DFT results

Ti substituting for Sc at the coincidence interface of Al3Sc(111) with two sheets of graphene (one solute atom per 0.87 nm², matched at 3:16 surface cells, rotated by 30°, graphene strained by 1.8% and 1.8%) was studied in rev-vdW-DF2 (remark: the same calculation in r2SCAN missed its lab check; an idealized interface, with no sites tried inside the graphene), where its Rice-Wang embrittlement energy per solute atom, signed negative for embrittlers and positive for cohesion enhancers, solute ending up on the Al<sub>3</sub>Sc fracture surface equals 0.00 eV.